- a-InGaZnO4 (6.9 OH/nm²), W atom (in a molecule with no bond to the surface; bonded to 6 C) of intact adsorbed W(CO)6, areal coverage of 0.86 per square nanometer: r2SCAN+rVV10 (remark: one small patch, and a learned potential made the glass; the surface is metastable, as it has a lower form) W-C bond length (min) 2.03 Å, largest bonded W–C distance 2.07 Å, height above the topmost non-hydrogen atom of the adsorbate-free surface 2.1 Å
- α-cristobalite SiO2(101) with 4.9 single silanols per nm², band of the C-H stretch of CH bonded to two C and Ir (mixed with the antisymmetric C-H stretch of CH2 bonded to two C; 5 modes per cell) at the reacting site after the step O-H* + Ir(EtCp)(cod) → O-Ir(cod)* + EtCpH (cod = 1,5-cyclooctadiene), 1.6 nm² cell: PBEsol (remark: not checked against measurements; another conformer than in r2SCAN+rVV10; the product may have lower forms; rough, from few k-points) sum of the two in-plane components of the infrared intensity per cell 53 km/mol
- aqueous cleavage of the Si-H bond of Si(OSiH3)2(SiH3)-H (a cluster model of silicon's native oxide) by HF with H3O⁺, 3 more waters included explicitly, 1 mol dm⁻³ etchant with its components already associated, proceeds associatively: ωB97M-V/SMD//B3LYP-D4 (remark: this method missed its lab check) electronic energy of the reactant complex relative to the isolated reactants -28.7 kJ mol⁻¹, electronic energy of the first transition state (Si–F bond formation with 2 hydrogen transfers) with respect to the isolated reactants -6.1 kJ mol⁻¹, electronic energy of the adduct intermediate relative to the separated reactants -17.0 kJ mol⁻¹, electronic energy of TS2 (Si–H bond cleavage and H transfer) relative to separated reactants 15.6 kJ mol⁻¹, E_elec(PC) rel. to isolated reactants -126.5 kJ mol⁻¹
- non-crystalline Ga-Zn oxide of metal composition Ga:Zn = 1:1, Ga atom (bonded to 4 O at 1.83 to 1.92 Å) (the higher in coupling of 2 such), pristine structure from quench run 5: HSE06 on r2SCAN geometries (remark: such values missed their lab check; a learned potential made the glass) gallium-71 quadrupolar coupling C_Q 25.0 MHz
- Si–O bond-breaking reaction in aqueous H2F3⁻ etching of SiGe oxide, modeled by the Si(OH)3-OGe(OH)3 cluster, associative pathway, 3 additional explicit waters, etchant concentration 1 mol/L: ωB97M-V/SMD//B3LYP-D4 (remark: this method missed its lab check) electronic energy of the reactant complex relative to the isolated reactants -77.2 kJ mol⁻¹, electronic energy of transition state 1 (silicon–fluorine bond formation) referenced to the infinitely separated reactants -45.6 kJ mol⁻¹, electronic energy of adduct IM1 with respect to the separated reactants -74.0 kJ mol⁻¹, electronic energy of TS2 (H transfer) relative to the separated reactants -73.1 kJ mol⁻¹, Eel(INT2, adduct) − Eel(separated reactants) -74.7 kJ mol⁻¹, Eel(TS3, Si–O breaking and H transfer) − Eel(separated reactants) -72.1 kJ mol⁻¹
- [Ga(C2H3N3)2(H2O)4]³⁺(aq) ⇌ [Ga(C2H3N3)2(OH)(H2O)3]²⁺(aq) + H⁺(aq), ligand, in any protonation state: 1,2,4-triazole: ωB97M-V/SMD//B3LYP-D4 with no outer waters and a literature proton hydration energy (remark: this method missed its lab check; the method's mean absolute error on like measurements is 4.1 log units) pKa value at 25 °C -3.2, ΔrG⦵(25 °C) -18.5 kJ mol⁻¹
- rutile tin dioxide, substitutional palladium on the tin site, charge -1, spin 1/2, about C2h symmetry, nucleus: Pd with 6 O at 2.03 to 2.19 Å, part of the defect and with the most spin: PBEsol on HSE06 geometries integrated spin magnetization in the atom's Voronoi volume 0.524 electrons
- c-boron arsenide, complex formed by substitutional carbon on the arsenic site and a boron vacancy defect, charge -1, C3v symmetry, local vibrational mode: the 5th highest of 5, 2-fold degenerate, in a phonon gap: r2SCAN (remark: its lab check passed, but had no case like this; the ground state's spin is unsure; another spin is lower in r2SCAN) mode frequency (harmonic) 408 1/cm, harmonic vibrational wavenumber after ¹²C → ¹³C isotopic substitution of the defect's C 403 1/cm
- bond-breaking attack by aqueous H2O2, whose O–O bond stays intact, on the Y–O bond of the Y-silicate model cluster Y(OH)2(H2O)–OSi(OH)3, plus 3 explicit H2O, etchant conc. 1 M, route beginning with attachment of the incoming group to the metal: ωB97M-V/SMD//B3LYP-D4 (remark: this method missed its lab check; includes the metal's uptake of water; the metal may hold too few waters; forms with a further bridge, which can be much lower, were left out) Gibbs free energy difference ΔG at 25 °C of transition state 1 (Y-O formation accompanied by H transfer) with respect to the sum of the isolated reactants -35.3 kJ mol⁻¹, relative free energy of the pre-cleavage intermediate carrying a new non-aqua ligand on the metal (25 °C, sum of isolated reactants set to zero) -61.0 kJ mol⁻¹, relative free energy of TS2 at 25 °C (Y-O cleavage, separated reactants taken as zero) -26.1 kJ mol⁻¹, ΔGPC relative to isolated reactants (T = 25 °C) -37.9 kJ mol⁻¹
- interstitial H near the interface of amorphous La2O3 on amorphous HfO2, 0.1 Å into the amorphous La2O3 from interface 1, bonded to 1 O at charge +1, bonded to 1 Hf + 2 La at charge -1: HISS (remark: one site in one model; a metastable level in HSE06; the H stays a proton, with its electrons on the stack's own atoms; the same calculation in HSE06 missed its lab check) Et − Ev (+1/0), a-La2O3 4.78 eV, Et − Ev (0/-1), a-La2O3 2.40 eV
- the reaction SiH3Cl* → SiH2Cl* + H* on Si-terminated NbSi2(10-12) precovered with 16.3 F per nm², 1.53 nm² cell: rev-vdW-DF2 (remark: this method missed its lab check on clean surfaces' barriers; the layer has a lower arrangement that the search missed; the surface itself rearranges; the layer rearranges into a lower form than its reference; may include a further rebuilding of the surface; only an estimate, as no saddle converged) ETS relative to the gas-phase reactant 0.98 eV, ΔΔE_TS (covered − clean, each vs. gas phase) 1.96 eV
- non-crystalline In-Zn oxide of metal composition In:Zn = 1:5, O atom (bonded to 4 Zn; 3.68 Å from the defect) at interstitial H (charge +1; as a hydroxyl; nearest metals Zn at 2.2 Å, Zn at 2.4 Å, Zn at 2.5 Å, Zn at 2.6 Å and Zn at 3.0 Å): LAK on r2SCAN geometries (remark: such values missed their lab check; a learned potential made the glass; includes a lasting rearrangement of the glass) ¹⁷O C_Q 3.96 MHz